According to r²SCAN+rVV10//rev-vdW-DF2, the reaction Si3H8* + Cl* → SiH3SiH2SiH2* + HCl* on Si-terminated MnP-type RhSi(011) (axes b < a < c) precovered with 7.6 Cl per nm² (1.58 nm² surface supercell) (remark: the same calculation in rev-vdW-DF2 missed its lab check on clean surfaces' barriers; the layer rearranges into a higher form than its reference, and a lower one may exist; it binds differently on the clean surface; the clean surface's value is doubtful) has a ΔE_TS relative to the clean surface (gas-phase reference for both) of 1.72 eV.
At the ωB97M-V/SMD//B3LYP-D4 level, the breaking of the Si-O bond in a cluster model of SiO2, Si(OSiH3)2(OCH3)-OSiH3, on reaction with H3PO4 in the aqueous phase (3 additional explicit H₂O, etchant at 1 mol L⁻¹, alternative pathway (associative) rather than the lowest found) (remark: this method missed its lab check) shows a Δ‡G at 25 °C (greatest increase from the reactants or any preceding local minimum) of 74.0 kJ/mol.
At the DFT-HSE06 level, a vacant Al site near the interface of SiO2 on both polar faces of Al0.25Ga0.75N (Al0.25Ga0.75N side of interface 1 (metal face (0001), against SiO2), 5.9 Å deep, coordinated by 4 N) (remark: one site in one model; a metastable level; the defect moves or rebonds away from this site; not converged with the cell's size; a broken-symmetry spin state; this method missed its lab check; includes rebonding) shows an optical (vertical) defect level for charge +2 → +1, referenced to the valence band edge of Al0.25Ga0.75N of 2.94 eV, an E_rel (q: +2 → +1, after the vertical transition) of 1.71 eV and an offset ΔQ of the potential energy minima in the configuration coordinate diagram, +2/+1 of 11.5 amu^½ Å.
At the LAK on r²SCAN geometries level, an H atom (neighbours Zn at 1.70 Å (which has 4 O), Zn at 1.86 Å (4 O); nearest O at 2.69 and 2.71 Å) at an O vacancy holding one H (charge 0; as H on metal; the missing O was bonded to 1 In, 1 Ga and 2 Zn; nearest metals Zn at 2.0 Å, Zn at 2.0 Å, Ga at 2.5 Å, In at 2.6 Å and Ga at 3.3 Å) in amorphous form of InGaZnO4 (remark: not checked against measurements; a learned potential made the glass; this form is never the stable one in HSE06) shows a ¹H isotropic hyperfine coupling constant of 6.3 MHz, a smallest-magnitude principal value of the ¹H hyperfine tensor of 5.4 MHz, a second-strongest principal hyperfine coupling to the hydrogen-1 nucleus of 5.5 MHz and a strongest principal hyperfine coupling to the hydrogen-1 nucleus of 8.0 MHz.
At the r²SCAN+rVV10 level, the reaction Sr* + F* + SiBr4(g) → SrBr* + SiFBr3(g) at a top Sr atom (originally bonded to 7 F) on (111) surface of SrF2 (surface unit cell of 1.29 nm²) (remark: not checked against measurements) shows a reaction energy of ligand uptake of -0.86 eV.
At the HSE06 on r²SCAN geometries level, an O atom (bonded to 1 Ga and 2 Zn; 1.67 Å from the defect) at interstitial H (charge +1; as a hydroxyl; nearest metals Zn at 2.5 Å, Ga at 2.5 Å, Zn at 2.5 Å, Zn at 2.6 Å and Zn at 2.7 Å) in amorphous Ga-Zn oxide (Ga:Zn = 1:5) (remark: such values missed their lab check; a learned potential made the glass) shows a ¹⁷O quadrupole coupling constant (C_Q) of 4.49 MHz.
According to RPBE on r²SCAN geometries, Ta on V's site in VN (P-6m2) (rich limits set by the pure elements or spontaneous vacancies, ignoring other compounds) (remark: not checked against measurements) has a dissolution energy of Ta from bulk Ta (V-rich) of 0.44 eV and a dissolution energy of Ta from bulk Ta (N-rich) of -1.50 eV.
At the r²SCAN+rVV10 level, Co_6/m-WO3(001) (clean surface) (lowest-lying isomer found, unreacted with the support) (remark: this method missed its lab check; an atom lies within the surface) shows an E_b = (E_slab + n E_atom − E_cluster/slab)/n of 3.58 eV, a fragmentation energy, N → 4 + 2 atoms, both fragments adsorbed of -0.57 eV and a fragmentation energy, N → 3 + 3 atoms, both fragments adsorbed of -0.64 eV.
According to TASK on r²SCAN+rVV10 geometries, HfS2 (P-3m1) with P on 5.56% of the S sites (1.7×10²¹ cm⁻³) (bulk layered crystal, periodic array of neutral dopants, at the undoped r2SCAN+rVV10 lattice, no spin-orbit coupling) (remark: not checked against measurements) has a valence-band shift ΔE_v relative to the undoped crystal, aligned at the host cores of 0.405 eV, a retained spectral weight at the valence band maximum (VBM) of 50 %, a P contribution to the valence band maximum of 27 %, an exchange splitting of the valence band maximum (minority minus majority spin) of 0.333 eV, an energy shift of the bottom of the conduction band on doping, with the cores of the host atoms lined up of 0.059 eV and a remaining spectral weight at the bottom of the conduction band of 99 %.
According to HSE06-D3(BJ)//r²SCAN+rVV10, the ligand transfer F* + CCl4 → Cl* + CFCl3, which hands Cl to a top Hf atom (originally bonded to 6 F) on HfF4 in amorphous form (surface unit cell of 1.39 nm²) (remark: not checked against measurements; one site of one small amorphous model) has an adsorption energy before reaction (negative if bound) of -0.45 eV, an energy change of reaction, separated reactants to products after desorption of -0.08 eV, a final-state energy before desorption, relative to the separated reactants of -0.22 eV and an energy change on desorption of the gaseous product of 0.14 eV.
At the LC-ωPBE-D3(BJ)/SMD//B3LYP-D4 level, SiH(SiH3)F-SiH3 + OH⁻ + N(CH3)4⁺ (aqueous Si–Si cleavage, Si cluster model) (associative mechanism, 3 additional explicit waters, preformed etchant complex at 1 mol/L) (remark: this method missed its lab check) shows a free energy of the pre-reaction complex with respect to the isolated reactants at 25 °C of 31.7 kJ/mol, a Gibbs free energy of the intermediate (adduct) relative to the separated reactants at 25 °C of -22.3 kJ/mol, a ΔG(TS2) vs. separated reactants (Si-Si breaks, H transfer, 25 °C) of 23.1 kJ/mol and a G(product complex) − G(separated reactants) at 25 °C of -106.5 kJ/mol.
At the DFT-r2SCAN level, interstitial O near the interface of ZrO2/SiO2 on Si(001) (0.9 Å into the amorphous SiO2 from interface 1, the upper (001) face of Si against SiO2, bonded to 2 Si at charge +1, bonded to 2 Si at charge -2, Fermi level at the VBM of Si, against O2 molecules) (remark: one site in one model; the defect moves or rebonds away from this site; not converged with the cell's size; its depth differs with its charge; not checked against measurements) shows a formation energy, charge state -2 of -2.53 eV.
At the r²SCAN+rVV10 level, a C atom (bonded to 3 H and C; one of 4 alike) of intact adsorbed Hf(NEtMe)4 on (2×1)-reconstructed Si(100) surface with one Si–OH and one Si–H per dimer, all Si–OH on the same side of the row (areal coverage of 0.42 per square nanometer) (remark: the surface is metastable, as it has a lower form; at best metastable, as a reacted form is lower) shows a C-H bond distance of 1.09 Å, a C–C bond length of 1.53 Å and a height h above the top non-H atom of the adsorbate-free slab of 5.1 Å.
At the rev-vdW-DF2 level, an ordered monolayer of the thiol C8H18S (R-SH → RS* + ½ H2, R = octyl) on bare Cu(110) (4.46 molecules per nm², 2 per cell) (remark: this kind of calculation missed its lab check; without the metal adatoms that real thiolates bind; such tilts were far too large) shows a mean θ_tilt (tail axis to surface normal) of 42.5 deg.
According to DFT-r2SCAN, an O atom (bonded to 3 Ga and 1 Zn; 3.23 Å from the defect) at an O vacancy (charge 0; the missing O was bonded to 2 Ga and 1 Zn; nearest metals Ga at 1.5 Å, Ga at 1.5 Å, Zn at 2.3 Å, Ga at 2.9 Å and Ga at 3.3 Å) in a-GaZnO (Ga:Zn = 2:1) (remark: such values missed their lab check; a learned potential made the glass) has a ¹⁷O quadrupole coupling constant (C_Q) of 3.52 MHz and an EFG asymmetry parameter η of 0.31.
According to DD-RSH-CAM, vanadium (V, which isn't a vacancy) on Ba's site in tetragonal BaTiO3 (P4mm) (remark: the perfect host is probably unstable at 0 K; less sure for a partly filled d or f shell; this method missed its lab check) has a charge-state transition level (3+/+) referenced to the VBM of 1.84 eV, a charge-state transition level (3+/+) under the CBM of 2.47 eV, a charge-state transition level (+/0) referenced to the VBM of 3.65 eV and a charge-state transition level (+/0) under the CBM of 0.66 eV.